Simulation summary

compound	symmetry	system	functional	calculated band-gap energy [eV]
ordered Zr₀.₅Ti₀.₅NiGe	P4̄m2	-	HSE06	0.81
IrIn₂	Fm3̄m	-	HSE06	0.00
(001) Co₆Cu surface	C2/m	22.0 Å thick layer	PBEsol	0.00
ordered Ga₁.₅Al₀.₅NP	P1	-	LDA	0.00
(001) CaMg₂Ir surface	Cmcm	12.0 Å thick layer	r2SCAN+SOC	0.00
(001) MoAl surface	Fd3̄m	9.3 Å thick layer	HSE06	0.00
AgScInAl	Pmmm	-	r2SCAN-L	0.00
(001) CaMgS₂ surface	Cmcm	13.7 Å thick layer	HISS	4.64